First-principles data

- SnGe2Si3N8 (#6), biaxial ε∥ = +1.2%, (001) plane: DFT-PBEsol electron effective mass 0.35 m0
- delafossite CuTaN2 (R-3m), +1.6% biaxial strain in the (10-10) plane: DFT-PBE (remark: doubtful) electron effective mass 0.39 m0
- WMoS2Se2 (#156), P = 1 GPa: PBE+D3(BJ) electron effective mass 0.52 m0
- ZnCdSn4O6 (Cm), +1.5% biaxial strain in the (010) plane, other dimensions held: DFT-PBE electron effective mass 0.81 m0